Simulation summary

With r²SCAN+D3(BJ), we obtain for monoclinic HfTeSe in C2/m (ε_biax = +0.75% in the (100) plane) (remark: without LO-TO splitting) a maximum zone-center phonon frequency (no LO-TO splitting) of 203 cm^-1.